First-principles data

Q: What does r2SCAN give for ThSi2 [P6/mmm]?
A: The bulk elastic modulus is 114 GPa.

Q: What does r2SCAN give for MgIr3B4 [Cmcm]?
A: The optical reflectivity R at 450 nm is 46 %, the optical reflectivity R at 550 nm is 44 %, the optical reflectivity R at 633 nm is 43 % and the optical reflectivity R at 650 nm is 43 %.

Task: estimate the HSE06 result for Li$_{2}$BeSiTe$_{4}$ [I$\bar{4}$].
Answer: computed minimum direct band gap 2.61 eV, computed fundamental gap including spin–orbit effects 1.93 eV and computed min. direct gap (incl. SOC) 2.39 eV

Task: estimate the r2SCAN result for SrScPd [P4/nmm].
Answer: spectral width of the hyperbolic regime 0.00 eV and ⟨ε$_{2}$^inter⟩ (800–2500 nm) 25